{"formula": "reaction Ru(dmbd)(CO)3* + O* → Ru(CO)3* + CH3C(CH2)C(CH3)CH2O* on Ru(10-15) precovered with 5.9 O per nm²", "case": "1.69 nm² cell, dmbd: 2,3-dimethylbutadiene", "xc": "optB88-vdW//rev-vdW-DF2", "remark": "the same calculation in rev-vdW-DF2 missed its lab check on clean surfaces' barriers; the layer rearranges into a higher form than its reference, and a lower one may exist; the search may have missed a lower arrangement of the layer; the clean surface was searched harder than the layer; only an estimate, as no saddle converged; it binds differently on the clean surface; the clean surface's cell may differ in width", "energy of the transition state less that on the clean surface, both relative to the gas [eV]": 2.34}
{"formula": "the reaction SiHCl3* → SiCl3* + H* on Si-terminated C54-TiSi2(111) precovered with 3.7 N(CH3)2 per nm²", "case": "1.36 nm² cell", "xc": "rev-vdW-DF2", "remark": "this method missed its lab check on clean surfaces' barriers; the barrier may be too high, as the path starts above the reactants' lowest state; the layer rearranges into a higher form than its reference, and a lower one may exist; DFT didn't follow the whole path; the clean surface's value is doubtful", "energy of the transition state less that on the clean surface, both relative to the gas [eV]": 1.13}
{"formula": "the reaction SiHCl3* → SiCl3* + H* on Ru/Si-terminated CsCl-type RuSi(110) precovered with 6.2 CO per nm²", "case": "0.97 nm² cell", "xc": "r2SCAN+rVV10//rev-vdW-DF2", "remark": "the same calculation in rev-vdW-DF2 missed its lab check on clean surfaces' barriers; the clean surface's value is doubtful; DFT didn't follow the whole path", "energy of the transition state less that on the clean surface, both relative to the gas [eV]": 0.09}
{"formula": "the reaction Sc(Me-amd)3* → Sc(Me-amd)2* + Me-amd* on Al/Sc-terminated Al3Sc(111) precovered with 6.9 H per nm²", "case": "2.03 nm² cell, Me-amd: N,N'-dimethylacetamidinate", "xc": "RPBE//rev-vdW-DF2", "remark": "the layer rearranges into a higher form than its reference, and a lower one may exist; the search may have missed a lower arrangement of the layer; it binds differently on the clean surface", "energy of the transition state less that on the clean surface, both relative to the gas [eV]": 0.72}
{"formula": "reaction CO2* → CO* + O* on Mo(321) precovered with 9.0 CO per nm²", "case": "in-plane cell area 1.11 nm²", "xc": "optB88-vdW//rev-vdW-DF2", "remark": "the same calculation in rev-vdW-DF2 missed its lab check on clean surfaces' barriers; the layer has a lower arrangement that the search missed; the barrier may be far too high, as the path may not begin at the reactant's lowest pose; the layer rearranges into a higher form than its reference, and a lower one may exist; the search may have missed a lower arrangement of the layer", "energy of the transition state less that on the clean surface, both relative to the gas [eV]": 1.12}
{"formula": "reaction CH3OH* → CH3* + OH* on Rh(211) precovered with 1.7 (MeCp) per nm²", "case": "in-plane cell area 1.78 nm²", "xc": "r2SCAN+rVV10//rev-vdW-DF2", "remark": "the same calculation in rev-vdW-DF2 missed its lab check on clean surfaces' barriers; the layer has a lower arrangement that the search missed; a lower path, on which other bonds change too, may exist; the slab's lower magnetic state isn't used; the clean surface's cell may differ in width", "energy of the transition state less that on the clean surface, both relative to the gas [eV]": 0.23}
{"formula": "SiH3CH3* dissociation to SiH2CH3* and H* on the Ni/Si-terminated NiSi(111) surface at a preadsorbed Cl coverage of 6.9 nm⁻²", "case": "in-plane cell area 1.16 nm²", "xc": "RPBE//rev-vdW-DF2", "remark": "the saddle has no imaginary mode on a rigid slab; the surface itself rearranges; it binds differently on the clean surface", "energy of the transition state less that on the clean surface, both relative to the gas [eV]": 0.51}
{"formula": "CH3OH* dissociation into CH3O* + H* on the Ir(111) surface at an acac coverage of 1.9 nm⁻²", "case": "1.61 nm² cell, acac: acetylacetonate", "xc": "optB88-vdW//rev-vdW-DF2", "remark": "the same calculation in rev-vdW-DF2 missed its lab check on clean surfaces' barriers; the barrier may be too high, as the path starts above the reactants' lowest state; the clean surface's cell may differ in width", "energy of the transition state less that on the clean surface, both relative to the gas [eV]": -0.07}
{"formula": "SiCl4* dissociation to SiCl3* + Cl* on the Co/Si termination of CoSi(100), EtCp-precovered at 1.9 nm⁻²", "case": "in-plane cell area 1.56 nm²", "xc": "r2SCAN+rVV10//rev-vdW-DF2", "remark": "the same calculation in rev-vdW-DF2 missed its lab check on clean surfaces' barriers; DFT didn't follow the whole path; the slab's lower magnetic state isn't used; the clean surface's cell may differ in width", "energy of the transition state less that on the clean surface, both relative to the gas [eV]": -0.01}
{"formula": "elementary step Co(CH2CHCH2)(CO)3* → Co(CH2CHCH2)(CO)2* + CO* over the Si termination of CoSi2(111) in the presence of preadsorbed hydrogen (8.1 atoms/nm²)", "case": "in-plane cell area 1.49 nm²", "xc": "optB88-vdW//rev-vdW-DF2", "remark": "the same calculation in rev-vdW-DF2 missed its lab check on clean surfaces' barriers; the layer has a lower arrangement that the search missed; it binds differently on the clean surface", "energy of the transition state less that on the clean surface, both relative to the gas [eV]": -1.05}
{"formula": "reaction Cu(P(CH3)3)(acac)* → Cu(P(CH3)3)* + acac* on Al-terminated θ-CuAl2(001) precovered with 5.5 CH3 per nm²", "case": "1.83 nm² cell, acac: acetylacetonate", "xc": "RPBE//rev-vdW-DF2", "remark": "the surface itself rearranges; the layer rearranges into a higher form than its reference, and a lower one may exist; only an estimate, as no saddle converged; the clean surface's value is doubtful", "energy of the transition state less that on the clean surface, both relative to the gas [eV]": 2.12}